Calculated properties

O3TiZn [Cmc21, No. 36] / DFT (r2SCAN) / theoretical minimum direct band gap 2.871 eV [experimental value: O3TiZn (R-3): band gap 3.1 eV]
AuBr4Rb [P21/c, No. 14], (001) facet, film thickness 13.1 Å / sX-LDA / theoretical minimum direct band gap 1.917 eV
Ag2S2SeTe [Cmc21, No. 36], (010) facet, film thickness 4.2 Å / HISS / theoretical minimum direct band gap 2.878 eV
AgSbSe [Pnma, No. 62] / DFT (r2SCAN) / theoretical minimum direct band gap 0.184 eV
Hf2TiS4Se2 [C2/m], sheet, 1 layer / HSE06+D3 / theoretical minimum direct band gap 1.129 eV
HOSY [P21/m, No. 11], (010) facet, film thickness 9.7 Å / hybrid DFT (HSE06) / theoretical minimum direct band gap 4.058 eV
GaSe2 [P-1, No. 2], two-dimensional (2D) nanosheet, number of layers: 2 / DFT-LDA / theoretical minimum direct band gap 0.422 eV
Cl2HgO2Pb2 [C2/m, No. 12] / HSE03 / theoretical minimum direct band gap 3.306 eV